Calculated properties

* gaseous Rh(MeCp), name: (methylcyclopentadienyl)rhodium: G0W0@ωB97X-D3(BJ)//ωB97X-D3(BJ) (remark: not checked against measurements) BE of occupied level 1 (levels counted from the highest, degeneracies grouped) 6.5 eV, BE of occupied level 2 (levels counted from the highest, degeneracies grouped) 7.3 eV, BE of occupied level 3 (levels counted from the highest, degeneracies grouped) 7.9 eV, BE of occupied level 4 (levels counted from the highest, degeneracies grouped) 8.2 eV, BE of occupied level 5 (levels counted from the highest, degeneracies grouped) 8.5 eV, BE of occupied level 6 (levels counted from the highest, degeneracies grouped) 8.8 eV
* clean Al(100), one impact of a neutral 25 eV Ar atom, incidence ⊥ surface, two top-layer Al atoms 1.06 and 1.96 Å off the incident axis, slab T = 0 K, depth from the top host atom (+ below, − above): r²SCAN molecular dynamics (remark: one trajectory, not a mean) kinetic energy (KE) of the substrate atoms at a simulation time of 326.5 fs 3.73 eV
* dangling bond on a Ge atom back-bonded to three Ge atoms, with H added, near the interface between GeO2 and Ge(001), 0.8 Å from interface 1 on the Ge side: HSE06 hybrid DFT (remark: one site in one model) net spin moment, q = 0 0.00 μ_B
* Cl-substituted a-HfO2 that started with 6.7 OH per nm², with 1.7 Cl per nm² replacing OH, recoil ejection of Hf from the surface, outward normal recoil of Hf (6 Hf-O, 1 Hf-Cl surface bonds, depth 3.57 Å below the top atom), cell area 1.19 nm², 0 K: HSE06 on r²SCAN geometries (remark: not checked against measurements; a learned potential made the glass) vertical dissociation energy for removing a neutral hafnium atom at fixed geometry 25.17 eV
* a free-standing (101) film of 6 cation layers cut from anatase (I41/amd) TiO2, 2×1 cell, bare, doped with 2 Gd for Ti and 1 O vacancy per 39 Å² cell, dopants in the second cation layer: r²SCAN+rVV10 (remark: not checked against measurements; the k-mesh can miss a band edge; 4f levels left out) ionization potential (IP) at the face nearest the dopants 7.20 eV, ionization energy (IE) on the side opposite the dopants 7.70 eV, χ (dopant-side surface) 4.45 eV, electron affinity (EA) at the face farther from the dopants 4.95 eV, computed electronic band gap (counting any surface states) 2.75 eV
* corundum (Al2O3), defect pair of a germanium atom occupying an aluminum lattice site and a hafnium atom occupying an aluminum lattice site (Ge_{Al}–Hf_{Al}), in the q = 0 charge state: r2SCAN meta-GGA (remark: such values missed their lab check, which had only other elements) initial-state E_B(defective) − E_B(pristine) for Al 2p, averaged over 2 atoms 2.9 Å from the defect center -0.01 eV, initial-state E_B(defective) − E_B(pristine) for Al 2p, averaged over 3 atoms 3.1 Å from the defect center -0.23 eV
* an extra Ag atom in amorphous GeSe2, Fermi level at mid-gap: PBEsol on r²SCAN geometries (remark: not checked against measurements; a learned potential made the glass; no lower charge was tried; the guest binds to a flaw of the glass in some cells) minimum-energy charge state q -1 e
* hydroxylated MgO(111), with 13.1 bridging OH per nm², C atom (in C5H7O2, which has no bond to the surface; bonded to O and 2 C; one of 2 alike) of reacted acetylacetone (enol) (split into C5H7O2 (with no bond to the surface) and H (on O)), coverage 1.09 per nm²: r²SCAN on r²SCAN+rVV10 geometries (remark: other products may be lower) Bader charge on C in the ground state 0.81 e
* C(ads) on Mo(321) predosed with C to 9.0 atoms per nm², periodic surface cell of 1.11 square nanometres: RPBE//rev-vdW-DF2 (remark: the same calculation in rev-vdW-DF2 missed its lab check on clean surfaces; the surface itself rearranges; the search may have missed a lower arrangement of the layer; may include a further rebuilding of the surface) ΔE_form (ref. CH4(g) and H2(g)) 1.18 eV, adsorption energy difference from the bare surface (positive if weaker) -0.16 eV
* Pca2_1 Hf0.5Zr0.5O2(111) ferroelectric capacitor with Rh(111) electrodes under short-circuit boundary conditions, 6 cation planes thick, ordered alloy, fcc Rh strained to fit the film, abrupt single-domain model, polarization counted from cubic fluorite, with 1/2 O removed and 1/2 F added for each outermost cation at its top interface, polarized away from the top interface: TASK on r²SCAN+rVV10 geometries (remark: not checked against measurements) E_z in the film (+z along the out-of-plane polarization) 3.2 MV/cm
* hexagonal La2O3 in P-3m1, defect pair of an yttrium atom occupying a lanthanum lattice site and an oxygen vacancy (Y_{La}–V_{O}), charge +1, spin 1/2, on the O site with 6 La at a mean 2.73 Å, about Cs symmetry, nucleus: La with 7 O at 2.35 to 2.75 Å, 3.82 Å from the atom with the most spin: HSE06 hybrid DFT (remark: the isotropic part lacks core polarization) ¹³⁹La isotropic hyperfine coupling constant 10.6 MHz, ¹³⁹La dipolar hyperfine term A_dip (A∥ = A_iso + 2A_dip) 0.16 MHz
* amorphous InGaZnO4 cooled from the melt at 270 K/ps, O atom (neighbours Ga at 1.89 Å (which has 3 O), In at 2.06 Å (4 O), In at 2.21 Å (6 O); 2.41 Å from the defect) at an O vacancy holding one H (charge 0; as H on metal; the missing O was bonded to 2 In and 1 Ga; nearest metals Ga at 1.9 Å, In at 2.3 Å, Zn at 2.7 Å, In at 2.7 Å and In at 3.6 Å): LAK on r²SCAN geometries (remark: a learned potential made the glass; it may ionize in a larger cell; this form is never the stable one in HSE06) s-like net spin within the atom's PAW radius 0.008 electrons, p-orbital spin population in the atom's PAW sphere 0.061 electrons